According to LDA, OF2 (Pnma) (at 2 GPa) has a directionally averaged hole effective mass (harmonic mean) of 3.777 m_0.